bixbyite In2O3 (Ia-3), Al_In-Mo_In associate, charge +2, spin 1/2, on the In site with 6 O at a mean 2.18 Å and the In site with 6 O at a mean 2.19 Å, about C1 symmetry, nucleus: In with 6 O at 2.11 to 2.28 Å, 3.38 Å from the atom with the most spin by PBEsol on HSE06 geometries => e²Qq/h of ¹¹⁵In 138 MHz, Voronoi spin population of the atom 0.019 electrons
InGaZnO4 (P2/m), W_Ga, Ga and Zn ordered in rows, charge +1, spin 1, about Cs symmetry, nucleus: Ga with 5 O at 1.86 to 2.17 Å, 3.36 Å from the atom with the most spin, mean of 2 alike by HSE06 (remark: the isotropic part lacks core polarization) => ⁶⁹Ga principal hyperfine coupling constant (smallest in magnitude) 12.8 MHz, ⁶⁹Ga A-tensor eigenvalue of intermediate magnitude 13.5 MHz, ⁶⁹Ga A-tensor eigenvalue of largest magnitude 14.9 MHz
GaSb (110) surface, otherwise clean, reaction Ga(CH3)2* → GaCH3* + CH3* (decomposition of an adsorbed fragment; the group's CH3 moves to a surface Ga atom that is three or more bonds from its site, and its Ga atom bonds to a surface Sb atom that is two bonds from its site) at two bonded surface atoms (Ga-CH3 and Sb-Ga(CH3)2), 1.58 nm² cell by transition-state theory on rev-vdW-DF2//r2SCAN+rVV10 (remark: r2SCAN+rVV10 missed its lab check on barriers; a lower path may exist) => log10[k(400 °C)/s⁻¹], starting from the first state of the path 5.9, log10[k(550 °C)/s⁻¹], starting from the first state of the path 7.1, log10[k(700 °C)/s⁻¹], starting from the first state of the path 7.9
monoclinic ZrO2 (P21/c), Cl on O's site next to Y on Zr's site, charge -1, spin 1/2, on the O site with 3 Zr at a mean 2.09 Å, about C1 symmetry, nucleus: Zr with 7 O at 2.00 to 2.34 Å, 3.29 Å from the atom with the most spin by DD-PBE0 on HSE06 geometries (remark: hardly checked against measurements for such a metal; the orbital term is left out, and may be large; the isotropic part lacks core polarization) => Zr-91 spin-dipolar hyperfine constant A_dip (A∥ = A_iso + 2A_dip) -0.54 MHz
Ge dangling bond with three Ge back-bonds in the near-interface region of Ge(001) covered by Al2O3, 0.7 Å into the Ge from interface 1, the upper (001) face of Ge against Al2O3, total charge 0, reaction: among the atoms of Ge• + HCl, a step that breaks Ge-Ge, O-H and O-Al and forms Ge-H and Ge-Cl by HSE06 (remark: one path at one site in one model; a more direct path may be much lower; not checked against measurements) => reverse reaction barrier 0.56 eV
Nb_i in amorphous Si3N4, Fermi level at mid-gap by r²SCAN (remark: not checked against measurements; a learned potential made the glass; the guest binds to a flaw of the glass in some cells) => thermodynamically stable charge state 1 e
gaseous GeH2(C2H4), name: (ethylene)dihydridogermanium by binary-encounter-Bethe (BEB) theory on G0W0 levels//ωB97X-D3(BJ) (remark: not checked against measurements) => Maxwellian-averaged ionization rate coefficient at an electron temperature of 2 eV 6.9e-16 m³/s, Maxwellian-averaged ionization rate coefficient at an electron temperature of 3 eV 4.2e-15 m³/s, Maxwellian-averaged ionization rate coefficient at an electron temperature of 5 eV 2.2e-14 m³/s, Maxwellian-averaged ionization rate coefficient at an electron temperature of 10 eV 9.3e-14 m³/s
zincite (ZnO), Ir_Zn, charge 0, spin 3/2, about C3v symmetry, nucleus: O with 4 Zn at 1.97 to 1.98 Å, 3.31 Å from the atom with the most spin by r2SCAN on HSE06 geometries (remark: in a test radical the isotropic part was over 25% off the all-electron value) => a_iso(¹⁷O) -1.87 MHz, anisotropic ¹⁷O hyperfine coupling constant b (A∥ = a + 2b) -0.45 MHz
amorphous gallium zinc oxide with an atomic Ga:Zn ratio of 2:1, O atom (of a hydroxyl; neighbours Ga at 1.93 Å (which has 5 O), Zn at 2.18 Å (5 O), Zn at 2.24 Å (5 O); H at 0.971 Å; 0.97 Å from the defect) at interstitial H (charge +1; as a hydroxyl; nearest metals Ga at 2.3 Å, Zn at 2.6 Å, Zn at 2.6 Å, Ga at 3.0 Å and Zn at 3.3 Å), 1 eV broadening, energy scale calibrated to ZnO's measured peak by r2SCAN with a full core hole (remark: not checked against measurements; a learned potential made the glass) => O K-edge absorption cross section at the 1st of 3 peaks 2.00 Mb, cross section at the 2nd of 3 maxima in the O K-edge NEXAFS 0.67 Mb, O K-edge absorption cross section at the 3rd of 3 peaks 0.59 Mb
Pbca-Hf0.5Zr0.5O2 (antipolar orthorhombic polymorph), clamped to the polar phase's (011) plane at -3% biaxial strain, in its own lowest orientation, one quasi-random Hf16Zr16O64 cell by PBEsol (remark: not checked against measurements) => smallest of the three pseudocubic lattice parameters 5.021 Å, pseudocubic lattice parameter b_pc, with a_pc ≤ b_pc ≤ c_pc 5.047 Å, longest pseudocubic lattice constant 5.085 Å
diamond cubic Si (Fd-3m), Bi_Si-S_Si associate, charge 0, spin 1/2, about Cs symmetry, nucleus: S with 3 Si at 2.30 to 2.33 Å, part of the defect, 2.33 Å from the atom with the most spin by DD-PBE0 on HSE06 geometries (remark: probably depends on the cell's size) => C_Q(³³S) 25.7 MHz, Voronoi spin population of the atom 0.036 electrons
substitutional Ru on the Co sublattice at the Σ5 (310)[001] symmetric tilt boundary in fluorite CoSi2, 1.12 solute atoms per nm² by PBEsol + Landauer transport (remark: the same calculation in r2SCAN missed its lab check on pure metals' clean boundaries; a lower structure may exist; may not be converged) => additional specific resistance due to the solute 0.030 fΩ m², areal resistance 2.25 fΩ m², mean electron reflectivity 64.6 %, Landauer conductance per unit cross-sectional area 0.2866 ×10¹⁵ S/m²
regular Ge-Ge bond with added NH near the interface of nitrided GeO2 on Ge(001), 1.1 Å into the Ge from interface 2 by r²SCAN (remark: one site in one model; a lower structure may be missing; its rebonding leaves an atom further out short of a bond; not checked against measurements) => E_b (positive if bound) relative to an isolated NH radical at fixed charge +2 3.96 eV
gas-phase protonolysis TS for SiBr(NH2)3 + NH3 → Si(NH2)4 + HBr, singlet path, step 1 of 2 by ωB97X-D3(BJ) => magnitude of the imaginary wavenumber 118 1/cm, overall charge on the first reactant's atoms by Hirshfeld (stockholder) partitioning -0.30 e
rutile GeO2 (P4_2/mnm), Ga_Ge-v_O associate, charge 0, spin 1/2, about Cs symmetry, nucleus: Ga with 5 O at 1.86 to 1.95 Å, part of the defect, 2.95 Å from the atom with the most spin by PBEsol on HSE06 geometries (remark: this charge is never the stable one) => C_Q(⁶⁹Ga) 24.2 MHz, Voronoi spin population of the atom 0.072 electrons
aqueous-phase scission of the molybdenum–oxygen bond in MoO2(OH)-OMoO2OH (a molecular model for MoO3) by the Cl⁻ ion, 3 further explicit waters, etchant at 1 mol/L, a path on which the metal first binds the new group by PBE0-D3(BJ)/SMD//B3LYP-D4 (remark: this method missed its lab check; the change with temperature is unreliable; the vibrations don't confirm a saddle; the metal has fewer neighbors than in many solids, so may react far more easily than its film; the metal may hold too few waters; ωB97M-V's barriers on metals are below measured ones; forms with a further bridge, which can be much lower, were left out) => log10 of the Eyring rate constant per bond (s⁻¹) at 80 °C and 1 M etchant 9.2
Hf on Ga's site near the interface of amorphous HfO2 on amorphous InGa3Zn2O8, 3.8 Å into the amorphous InGa3Zn2O8 from interface 1, at a site bonded to 5 O by r²SCAN (remark: one site in one model; shallow levels aren't counted) => equilibrium charge state over the entire bandgap of amorphous InGa3Zn2O8 1 e
5-layer stack of MoSe2 in AbA BcB AbA BcB CaC stacking, sites lettered from the bottom, anions in capitals by HSE06 on r2SCAN+rVV10 geometries (remark: not checked against measurements) => ⟨φ⟩_2 − ⟨φ⟩_1 (layer averages of the electrostatic potential at the atoms, numbered from the lowest layer) -36.9 mV, ⟨φ⟩_3 − ⟨φ⟩_2 (layer averages of the electrostatic potential at the atoms, numbered from the lowest layer) 45.1 mV, ⟨φ⟩_4 − ⟨φ⟩_3 (layer averages of the electrostatic potential at the atoms, numbered from the lowest layer) -46.8 mV, ⟨φ⟩_5 − ⟨φ⟩_4 (layer averages of the electrostatic potential at the atoms, numbered from the lowest layer) -54.5 mV
O vacancy with added 2 F near the interface of SiO2 on Si(001) (model 2), 5.2 Å into the amorphous SiO2 from interface 1 by HSE06 (remark: one site in one model; not checked against measurements) => E_b relative to 2 free F atoms (positive if bound), at fixed charge q = 0 11.27 eV, energy gained on binding 2 isolated fluorine atoms, Fermi level at the VBM of Si 11.27 eV, E_b relative to 2 isolated F atoms (E_b > 0 if bound), E_F at midgap of Si 11.27 eV, binding energy vs. 2 free F atoms (bound if > 0), Fermi energy at the conduction-band minimum of Si 11.27 eV
monoclinic Ga2O3, Mo_Ga, charge 0, spin 3/2, on the Ga site with 6 O at a mean 2.00 Å, about Cs symmetry, nucleus: Ga with 6 O at 1.93 to 2.08 Å, 3.09 Å from the atom with the most spin, mean of 2 alike by DD-PBE0 on HSE06 geometries (remark: the isotropic part lacks core polarization) => Fermi contact term for ⁶⁹Ga 47.2 MHz, ⁶⁹Ga anisotropic hyperfine parameter b (A∥ = a + 2b) 0.85 MHz
bare RuO2(110), ordered monolayer of the amine C8H19N (R-NH2 → RNH2*, R = octyl), 3.4 molecules per nm², 2 per cell by rev-vdW-DF2 (remark: this kind of calculation missed its lab check; r2SCAN+rVV10's magnetism here may be an artefact; without spin, though the layer may be magnetic) => monolayer thickness (top atom of the uncoated surface to top atom of the molecules, excluding H) 6.8 Å
zinc blende AlAs, Be_Al-v_As associate, charge 0, atom: As with 1 Be at 2.22 Å and 3 Al at 2.45 to 2.46 Å, 2.2 Å from the defect by PBEsol ΔSCF on r2SCAN geometries (remark: such values missed their lab check; one k-point can split like atoms by about 0.3 eV) => As 3d XPS chemical shift relative to the defect-free host -0.12 eV
Sn_i in amorphous Ta40W35Si25, relaxed from the largest voids, mean over sites by PBEsol on r2SCAN geometries (remark: not checked against measurements; a learned potential made the glass; an estimate, as the glass settled further at some sites) => insertion energy relative to bulk Sn 1.75 eV
rutile SnO2, S_O, net spin 0 μB at charge +6 and 1 μB at charge +5, in a metastable form at charge +5 by HISS (remark: it has rearranged away from the named sites; one charge is never the lowest (negative U); the same atoms are lower as another defect; an unsure charge correction; from an extrapolated curve; such values missed their lab check) => ΔE_rel at q = +5, initial geometry q = +6 2.93 eV